Computed values

Formula & Symmetry & Case & Functional & Remark & Result \\
\hline
Zr$_{3}$Ti$_{2}$MoN & #227 & - & r²SCAN & the magnetic order is undecided & net magnetic moment μ 0.07 Bohr magnetons per atom \\
GaAlGe$_{2}$Si$_{4}$Te$_{2}$ & #156 & - & r²SCAN+rVV10 & - & mass density 4.12 g cm⁻³; E$_{hull}$ (compound itself excluded from the hull) 16 meV/atom; cohesive energy (E$_{coh}$) 4.08 eV per atom \\
Fe$_{2}$Co & #164 & - & r²SCAN & - & bulk modulus K 198 GPa \\
BaAgCuSiTe$_{4}$ & #144 & temperature: 400 & Boltzmann equation in the hybrid HSE06 & - & direction-averaged lattice thermal conductivity κ$_{lat}$ at 400 K from the HSE06 phonon BTE 0.46 W/(m·K); lattice contribution to the thermal conductivity at 400 K, minimized over direction (Boltzmann equation, HSE06 hybrid functional) 0.43 W/(m·K); max-to-min anisotropy ratio of the phonon thermal conductivity at 400 K from HSE06 BTE calculations 1.08; mean frequency-normalised phonon linewidth at 400 K from HSE06 Boltzmann transport 7.24 %; coherence fraction κ$_{C}$/κ$_{L}$ at 400 K (HSE06, BTE) 35.65 % \\